Simulation summary

| crystal | symmetry | functional | remark | result |
|---|---|---|---|---|
| PdNiAu₂ | #123 | PBE | - | elastic tensor component C12 144.5 GPa; elastic tensor component C13 155.0 GPa; elastic tensor component C33 165.8 GPa; elastic tensor component C44 76.06 GPa; maximum spin magnetic moment on a single atom 0.440 μ_B; Poisson's ratio (Voigt–Reuss–Hill average) 0.420 |
| CoCu | #164 | PBEsol | - | elastic tensor component C12 160.6 GPa; elastic tensor component C13 108.6 GPa; elastic tensor component C33 345.7 GPa; elastic tensor component C44 62.37 GPa; maximum spin magnetic moment on a single atom 1.586 μ_B; Poisson's ratio (Voigt–Reuss–Hill average) 0.320 |
| CoAg | #194 | PBEsol | - | elastic tensor component C12 153.1 GPa; elastic tensor component C13 86.71 GPa; elastic tensor component C33 236.8 GPa; elastic tensor component C44 42.57 GPa; maximum spin magnetic moment on a single atom 1.737 μ_B; Poisson's ratio (Voigt–Reuss–Hill average) 0.339 |
| Fe₂CoPd | #123 | PBE | - | elastic tensor component C12 89.05 GPa; elastic tensor component C13 150.9 GPa; elastic tensor component C33 240.6 GPa; elastic tensor component C44 94.43 GPa; maximum spin magnetic moment on a single atom 2.874 μ_B |
| RhCo₂ | #164 | PBE | - | elastic tensor component C12 139.9 GPa; elastic tensor component C13 114.7 GPa; elastic tensor component C33 401.4 GPa; elastic tensor component C44 89.48 GPa; maximum spin magnetic moment on a single atom 1.817 μ_B |
| CrFeAs | #129 | PBEsol | doubtful | elastic tensor component C12 127.0 GPa; elastic tensor component C13 100.1 GPa; elastic tensor component C33 326.3 GPa; elastic tensor component C44 73.29 GPa |
| CdAlInTe₄ | #82 | PBE | - | elastic tensor component C12 17.00 GPa; elastic tensor component C13 16.72 GPa; elastic tensor component C33 35.73 GPa; elastic tensor component C44 18.34 GPa; Poisson's ratio (Voigt–Reuss–Hill average) 0.244; polycrystalline longitudinal sound velocity 2.843 km s⁻¹ |
| CoCuAl | #156 | PBE | - | elastic tensor component C12 102.6 GPa; elastic tensor component C13 76.18 GPa; elastic tensor component C33 255.7 GPa; elastic tensor component C44 51.07 GPa; maximum spin magnetic moment on a single atom 1.136 μ_B; Poisson's ratio (Voigt–Reuss–Hill average) 0.320 |